Q: What does r2SCAN give for Ti6As2O (#12)?
A: The CIELAB lightness L* is 79, the CIE 1976 a* coordinate is 0.00, the CIELAB b* is 5 and the CIELAB chroma C* is 5.

Q: What does r2SCAN give for MgAg4 (#12)?
A: The CIELAB lightness L* is 95, the CIE 1976 a* coordinate is -1, the CIELAB b* is 13 and the CIELAB chroma C* is 13.

Task: estimate the r2SCAN result for La3Zn11 (#71).
Answer: CIELAB lightness L* 84, CIE 1976 a* coordinate 0.00, CIELAB b* 0.00 and CIELAB chroma C* 0.00

Q: What does r2SCAN give for Ta2VMo (#225)?
A: The CIELAB lightness L* is 75, the CIE 1976 a* coordinate is 1, the CIELAB b* is -1 and the CIELAB chroma C* is 1.

Q: What does r2SCAN give for HfTi2Ir3 (P4/mmm)?
A: The CIELAB lightness L* is 79, the CIE 1976 a* coordinate is -1, the CIELAB b* is 3 and the CIELAB chroma C* is 4.

Task: estimate the r2SCAN result for TmCuAl (#189).
Answer: CIELAB lightness L* 78, CIE 1976 a* coordinate 0.00, CIELAB b* 0.00 and CIELAB chroma C* 1

Q: What does r2SCAN give for Y4ZrP5 (#139)?
A: The CIELAB lightness L* is 67, the CIE 1976 a* coordinate is 1, the CIELAB b* is 2 and the CIELAB chroma C* is 2.

Task: estimate the r2SCAN result for L1₂-ordered Pt3Ag.
Answer: CIELAB lightness L* 87, CIE 1976 a* coordinate 2, CIELAB b* 2 and CIELAB chroma C* 2

Q: What does r2SCAN give for Mg6Ir2Pt (#164)?
A: The CIELAB lightness L* is 78, the CIE 1976 a* coordinate is 4, the CIELAB b* is 5 and the CIELAB chroma C* is 6.

Task: estimate the r2SCAN result for NiRuCuGe (#216).
Answer: CIELAB lightness L* 76, CIE 1976 a* coordinate 0.00, CIELAB b* 5 and CIELAB chroma C* 5

Q: What does r2SCAN give for La2Au3Al4Sn (#115)?
A: The CIELAB lightness L* is 78, the CIE 1976 a* coordinate is 0.00, the CIELAB b* is 0.00 and the CIELAB chroma C* is 0.00.

Q: What does r2SCAN give for Zr2Fe3Ir (#166)?
A: The CIELAB lightness L* is 80, the CIE 1976 a* coordinate is 2, the CIELAB b* is 4 and the CIELAB chroma C* is 4.